Task: estimate the DFT-r2SCAN result for In2BiSbS4 (#10).
Answer: mean distance d_avg of the 6 nearest atoms from the S site 2.943 angstrom

Q: What does DFT-r2SCAN give for Ca3Sn2PbS6 (#12)?
A: The mean distance d_avg of the 6 nearest atoms from the S site is 2.896 angstrom.

Task: estimate the DFT-HSE06 result for Na2AcLuS4 (#10).
Answer: mean distance d_avg of the 6 nearest atoms from the S site 2.918 angstrom

Q: What does DFT-r2SCAN give for Sr4S2BrCl3 (#8)?
A: The mean distance d_avg of the 6 nearest atoms from the S site is 3.059 angstrom.